Computed values

formula	case	theory	QTAIM atomic charge of Be in the ground state [e]
GaN (gallium nitride)	Si_Ga-Be_Ga pair, charge 0, atom: Be with 4 N at 1.77 to 2.02 Å, part of the defect	r2SCAN meta-GGA	1.71